{"compound": "ZnGaInO₄", "space_group": "P2/m", "system": "substitutional Fe on the Ga site (Fe_Ga), ordered cation arrangement, most stable geometry at each charge q", "method": "HSE", "remark": "not checked against measurements", "relaxation volume in charge state +1 with the Fermi level at the valence band maximum [Å³]": 0.6, "defect relaxation volume in charge state +1 at E_F = E_CBM [Å³]": 4.3}
{"compound": "indium zinc oxide (amorphous, 1 In per 1 Zn)", "system": "O atom (of a hydroxyl; neighbours Zn at 2.11 Å (which has 5 O), In at 2.19 Å (6 O), In at 2.40 Å (6 O); H at 0.972 Å; 0.97 Å from the defect) at interstitial H (charge -1; as a hydroxyl; nearest metals Zn at 2.2 Å, Zn at 2.4 Å, In at 2.6 Å, In at 2.6 Å and In at 2.7 Å)", "method": "r²SCAN", "remark": "not checked against measurements; a learned potential made the glass; metals trap two of the electrons, and in HSE06 such forms are almost never as stable as charge +1; includes a lasting rearrangement of the glass; without the cell's charged background, about 0.2 eV higher per unit of positive charge; with the core hole its sign may differ", "O 1s XPS binding energy shift (initial-state approximation) referenced to the mean of all O sites in the defect-free film [eV]": -0.21, "change in the atom's initial-state O 1s binding energy on introducing the defect [eV]": -0.12}
{"compound": "the aqueous cleavage of the Si-O bond of Si(OH)3-OB(OH)3⁻ (a cluster model of borosilicate glass) by water", "system": "3 further explicit waters, in pure water, associative path", "method": "ωB97M-V/SMD//B3LYP-D4", "remark": "this method missed its lab check; the change with temperature is unreliable", "Gibbs energy of activation at 80 °C taken as the largest increase from the reactants or any preceding minimum [kJ mol⁻¹]": 114.6, "log10 of the Eyring rate constant per bond (s⁻¹) in pure water at 80 °C": -4.1, "Gibbs energy of activation at 160 °C taken as the largest increase from the reactants or any preceding minimum [kJ mol⁻¹]": 132.1, "log10 of the Eyring rate constant per bond (s⁻¹) in pure water at 160 °C": -3.0}
{"compound": "gaseous CH2tBu", "system": "name: neopentyl radical", "method": "binary-encounter-Bethe (BEB) theory on Hartree-Fock orbitals with an ωB97M-V threshold", "remark": "not checked against measurements", "electron-impact ionisation rate coefficient for Maxwellian electrons at kT = 2 eV [m³/s]": 3e-16, "electron-impact ionisation rate coefficient for Maxwellian electrons at kT = 3 eV [m³/s]": 2.3e-15, "electron-impact ionisation rate coefficient for Maxwellian electrons at kT = 5 eV [m³/s]": 1.5e-14, "electron-impact ionisation rate coefficient for Maxwellian electrons at kT = 10 eV [m³/s]": 8.5e-14}
{"compound": "SiH2I2 adsorbed on Si(100)-(2×1), with one H on each dimer atom", "system": "coverage 0.85 per nm², intact", "method": "RPBE-D3//r²SCAN+rVV10", "remark": "not checked against measurements", "E_slab+ads − E_slab − E_ads,free [eV]": -0.38}
{"compound": "Pbcn-phase Hf₀.₅Zr₀.₅O₂", "system": "-3% biaxial strain relative to the polar phase's (001) plane, lowest-energy orientation for this phase, one Hf₁₆Zr₁₆O₆₄ SQS cell", "method": "r²SCAN+rVV10", "Q_Bader(Hf), mean [e]": 2.73, "Q_Bader(Zr), mean [e]": 2.70, "Q_Bader(O), mean [e]": -1.36}
{"compound": "gaseous MoO2Br2", "method": "PBE0-D3(BJ)", "Mo-L bond length (L = Br donor atom, central Mo) [Å]": 2.391, "Mo-L bond length (L = O donor atom, central Mo) [Å]": 1.661, "intrinsic atomic orbital charge of the central Mo atom [e]": 1.49, "Bader partial charge on the central molybdenum atom [e]": 2.37}
{"compound": "the gas-phase dissociation RhCl2(OH)⁻ → RhCl(OH) + Cl⁻", "method": "ωB97M-V//ωB97X-D3(BJ)", "remark": "not checked against measurements", "reaction energy for dissociation at 0 K [eV]": 2.37}
{"compound": "methyl-terminated amorphous SiO₂ with residual OH (2.8 Si-CH₃ and 1.4 OH per nm²), a model of SiOCH", "system": "reaction O-H* + Ru(EtCp)(NC4H4) → O-Ru(EtCp)* + pyrrole (Ru(EtCp)(NC4H4) = (ethylcyclopentadienyl)(pyrrolyl)ruthenium), simulation cell cross-section 1.45 nm²", "method": "optB88-vdW//r²SCAN+rVV10", "remark": "r2SCAN+rVV10 missed its lab check on barriers; one patch of a glass that a learned potential made; the slab may have a lower form", "activation energy from the adsorbed state [eV]": 1.10, "E_TS relative to the separated reactants [eV]": -0.17}
{"compound": "reaction of adsorbed cyclo[CCH(O)CHCHCHCH] with adsorbed O to adsorbed cyclo[CCCH(O)CHCHCH] and OH on Ru(10-11)", "method": "rev-vdW-DF2", "remark": "not checked against measurements", "surface reaction energy ΔE, each adsorbate in its own cell [eV]": 0.55}
{"compound": "monoclinic HfO₂", "space_group": "P2₁/c", "system": "substitutional F on the O site (F_O), charge 0, spin 1/2, on the O site with 3 Hf at a mean 2.08 Å, about C1 symmetry, nucleus: Hf with 6 O at 2.07 to 2.27 Å and 1 F at 2.21 Å, with the most spin", "method": "PBEsol on HSE06 geometries", "integrated spin magnetization in the atom's Voronoi volume [electrons]": 0.221}
{"compound": "corundum-type Ga₂O₃", "system": "substitutional In on the Ga site (In_Ga)", "method": "DD-RSH-CAM", "remark": "this charge state isn't settled", "nearest-neighbour In–O distance, charge state +2 [Å]": 1.97, "off-centre displacement of the In atom at charge +2 [Å]": 0.27, "nearest-neighbour In–O distance, charge state +1 [Å]": 2.04, "off-centre displacement of the In atom at charge +1 [Å]": 0.08, "nearest-neighbour In–O distance, charge state 0 [Å]": 2.05, "off-centre displacement of the In atom at charge 0 [Å]": 0.08}
{"compound": "RhSi", "space_group": "Pnma", "system": "neutral Si-site vacancy (V_Si), reference state for the removed atom: pure Si", "method": "PBEsol on rescaled r²SCAN geometries", "remark": "not checked against measurements", "formation energy [eV]": 3.27}
{"compound": "hydrogen interstitial defect in a-In-Ga-O, In/Ga = 1/5", "system": "charge state +1, H forms a hydroxyl on an O with two Ga neighbours (1.83, 2.07 Å), nearest other O 1.78 Å from H", "method": "r²SCAN", "remark": "a learned potential made the glass; this method's wavenumbers just missed their lab check", "harmonic O–H stretch wavenumber [1/cm]": 3337, "O-H bond length [Å]": 0.983, "Q_B(H) [e]": 0.61}
{"compound": "amorphous fluorinated silicon oxide (SiOF) with 7 at.% fluorine (simulation cell Si₃₆F₈O₆₈)", "system": "reaction Si-F + HBr → Si-Br + HF of one molecule with one Si-F bond, at one 1.58 Å bond picked as typical, with the attacked Si bonded to F at 1.58, O at 1.60, O at 1.62 and O at 1.62 Å, and the leaving F to 1 Si, in the product", "method": "r²SCAN+rVV10", "remark": "the glass is a bond-switching model", "distance between the attacked Si and the Br of the molecule [Å]": 2.18}
{"compound": "reaction Rh(C2H4)2(Cp)* → Rh(C2H4)2* + (Cp)* on Rh(111)", "method": "RPBE//rev-vdW-DF2", "remark": "this method puts whole depositions too far uphill", "surface reaction energy ΔE, each adsorbate in its own cell [eV]": -1.26}
{"compound": "adsorbate layer of SiCl on Mo₅Si₃(110) with Si termination", "system": "cell cross-section 1.01 nm^2", "method": "rev-vdW-DF2", "remark": "not checked against measurements; at best metastable in rev-vdW-DF2", "average formation energy per adsorbate at a coverage of 9.9 nm⁻², relative to gas-phase SiH₄, HCl and H₂ [eV]": -1.03}
{"compound": "W(110) surface, no adsorbates or surface termination groups", "system": "reaction WCl4* → WCl3* + Cl* (further dissociation; following WCl5 → WCl4* + Cl*; the grafted W is bonded to four W of the surface), periodic surface cell, 1.13 nm²", "method": "RPBE//r²SCAN+rVV10", "remark": "not checked against measurements; other bonds change too", "barrier for the reverse reaction [eV]": 1.58}
{"compound": "gas-phase reaction AlBr → Al + Br", "method": "PBE0-D3(BJ)", "remark": "not checked against measurements", "enthalpy change for the reaction at 298 K [kJ mol⁻¹]": 432.0, "entropy change on reaction at a temperature of 298 K and a pressure of 1 bar [J/(mol K)]": 100}
{"compound": "gas-phase dissociative electron attachment e⁻ + Rh(iPr-amd)(CO)2 → Rh(CO)2⁻ + iPr-amd", "system": "iPr-amd: N,N'-diisopropylacetamidinato", "method": "B2GP-PLYP-D3(BJ)//ωB97X-D3(BJ)", "remark": "not checked against measurements", "E_th (thermochemical, 0 K) [eV]": 1.80}
{"compound": "model native oxide of Cu: Cu₂O(100), bridging OH coverage 5.6 per nm²", "system": "reaction Hf(NMe2)4 → Hf(NMe2)3* + NMe2* (Hf(NMe2)4 = tetrakis(dimethylamido)hafnium) at a full inhibitor layer of 3-hexyne (bound by hexyne + H* → C6H11*; 2.8 per nm²), simulation cell cross-section 1.43 nm²", "method": "r²SCAN+rVV10", "remark": "an unconfirmed saddle", "atoms-in-molecules (AIM) charge of the reacting Cu atom at the transition state [e]": 0.75, "atoms-in-molecules (AIM) charge of the reacting O atom at the transition state [e]": -1.17, "atoms-in-molecules (AIM) charge of the reacting Hf atom at the transition state [e]": 2.43, "atoms-in-molecules (AIM) charge of the reacting N atom at the transition state [e]": -1.24}
{"compound": "Al₂O₃ on indium-terminated (001) InAs", "system": "In atom (bonded to 1 H at 1.70 Å, 1 O at 2.13 Å and 2 As at 2.60 to 2.61 Å; 0.8 Å into the InAs from the interface) in a stack", "method": "r²SCAN ΔSCF on HSE06 geometries", "remark": "atoms' shifts narrowly missed their lab check; one small model of the interface", "In 3d chemical shift from the average binding energy in the bulk-like region of the InAs [eV]": -0.33}
{"compound": "gas-phase reaction Ir(Me-amd)(chd) → Ir(chd) + Me-amd", "system": "Me-amd: N,N'-dimethylacetamidinato, chd: 1,3-cyclohexadiene", "method": "a collision-limit estimate on PBE0-D3(BJ)", "remark": "not checked against measurements", "log10(k∞,max/s⁻¹) at 200 °C": -31.0, "log10(k∞,max/s⁻¹) at 300 °C": -22.0, "log10(k∞,max/s⁻¹) at 400 °C": -15.6}
{"compound": "a-Al₂O₃ slab with 7.2 surface OH per nm²", "system": "reaction O-H* + AlMe3 → O-AlMe2* + CH4 (AlMe3 = trimethylaluminium) at a full inhibitor layer of acetic acid (bound by AcOH + OH* → C2H3O2* + H2O; 5.4 per nm²), less one molecule per cell,, simulation cell cross-section 1.11 nm²", "method": "r²SCAN+rVV10", "remark": "not checked against measurements; an unconfirmed saddle; one patch of a glass that a learned potential made; the reference layer relaxed to a lower form; the slab has a lower form", "E_TS relative to the separated reactants [eV]": -0.34, "activation energy from the adsorbed state [eV]": 1.16, "increase in TS energy caused by the inhibitor, relative to the uninhibited surface, each at its best site [eV]": 1.18}
{"compound": "Cu₄NaS₄", "space_group": "P-3m1", "system": "r2SCAN-optimized geometry", "method": "r²SCAN", "areal ballistic conductance for transport normal to the (0001) plane [×10¹⁵ S/m²]": 0.0215, "areal ballistic conductance for transport normal to the (10-10) plane [×10¹⁵ S/m²]": 0.341, "areal ballistic conductance for transport normal to the (11-20) plane [×10¹⁵ S/m²]": 0.342, "areal ballistic conductance for transport normal to the (10-11) plane [×10¹⁵ S/m²]": 0.330}
{"compound": "adsorbate-free Mo (110) facet", "system": "C atom (bonded to 3 H and Si; one of 3 alike) of intact adsorbed SiMe3(NEt2), surface concentration Γ = 0.89 nm⁻²", "method": "r²SCAN ΔSCF on r²SCAN+rVV10 geometries", "remark": "its lab check passed, but had no case like this", "C 1s XPS peak position on a Fermi-referenced binding-energy scale calibrated with one measured line [eV]": 284.29}
{"compound": "substitutional Al at the Si site in an amorphous SiO₂ stack between TiN(001) electrodes with 1.7 extra O/nm²", "system": "in a-SiO₂, 10.4 Å from the outermost atomic plane of the electrode at interface 2, coordinated by 4 O, 8.6×10¹³ cm⁻²", "method": "HSE", "remark": "one site in one model", "equilibrium defect charge state at the electrode's Fermi level [e]": -1, "number of electrons donated to the metal gate by the defect, Bader partitioning": -0.50, "length of the shortest bond formed by the Al atom, with O [Å]": 1.71, "Bader charge of the Al atom [e]": 2.59}
{"compound": "gaseous TiCpBr", "system": "name: bromo(cyclopentadienyl)titanium", "method": "ωB97M-V//ωB97X-D3(BJ)", "remark": "a ground state's spin is unsure", "Ti 3d contribution to the orbital occupied by the extra electron at the optimized anion geometry [%]": 89, "C 2p contribution to the orbital occupied by the extra electron at the optimized anion geometry [%]": 10, "excess-electron orbital RMS radius (optimised anion) [Å]": 1.4}
{"compound": "clean TiN(100)", "system": "reaction [C6H5N]H* + Mo(NtBu)2(NMe2)2 → [C6H5N]Mo(NtBu)2(NMe2)* + HNMe2 (Mo(NtBu)2(NMe2)2 = bis(tert-butylimido)bis(dimethylamido)molybdenum) at a full inhibitor layer of aniline (bound by aniline → C6H6N* + ½ H2; 4.5 per nm²), less one molecule per cell,, 1.78 nm² periodic slab, gas held at 10 Pa", "method": "transition-state theory on r²SCAN+rVV10", "remark": "not checked against measurements; an unconfirmed saddle; with estimated vibrations", "log₁₀ of the net reaction rate per surface site (s⁻¹) at 150 °C, side reactions ignored": -20.8, "log₁₀ of the net reaction rate per surface site (s⁻¹) at 250 °C, side reactions ignored": -17.4, "log₁₀ of the net reaction rate per surface site (s⁻¹) at 350 °C, side reactions ignored": -15.1}
{"compound": "Si₃N₄", "system": "N primary knock-on atom (PKA), β-Si₃N₄ type, PKA site: off 3-fold axes, CN = 3 (Si), cell: 182 atoms, 0 K, recoil tilt from a bond (PKA→neighbor) ≈ 3°, angle to a bonded neighbor = 3°, to c = 90°, impact parameter b = 0.1 Å for Si at 1.7 Å along the recoil direction", "method": "r²SCAN molecular dynamics", "remark": "not checked against measurements", "TDE for any surviving defect [eV]": 44.8, "displacement threshold T_d for generating any Frenkel pair [eV]": 44.8}
{"compound": "anatase TiO₂ supercell of 8 formula units with 1 Nd and 1 Ta substituting for Ti", "system": "stress-free P1 structure, lowest-energy arrangement identified", "method": "r²SCAN+rVV10", "remark": "not checked against measurements", "length of the shortest cell axis [Å]": 3.768, "middle value of the three lattice constants [Å]": 3.810, "largest unit cell length [Å]": 10.397, "volume per f.u. [Å³]": 37.30, "maximum deviation of the atoms from their ideal crystallographic positions [Å]": 0.73}
{"compound": "ZnSrSi", "space_group": "P6₃/mmc", "system": "r2SCAN-optimized geometry", "method": "LAK", "product of bulk resistivity and electron mean free path for current along a, with constant mean free path [×10⁻¹⁶ Ω m²]": 82.5, "(ρ₀λ)_c, constant mean free path [×10⁻¹⁶ Ω m²]": 253, "ρ·λ (constant-MFP model, with ρ taken as 3/Tr σ) [×10⁻¹⁶ Ω m²]": 106}